{"formula": "orthorhombic LaCo2As3 (lanthanum cobalt arsenide)", "sg": "Amm2, orthorhombic", "xc": "r2SCAN+rVV10", "magnetic moment [μB/atom]": 0.00}
{"formula": "monoclinic ZrTa2O6 (zirconium tantalum oxide)", "sg": "P21/c, monoclinic", "xc": "r2SCAN", "magnetic moment [μB/atom]": 0.00}